Computed values

With rev-vdW-DF2, we obtain for HfZrMoTe6 (space group No. 156) a volume of 28 Å³/atom.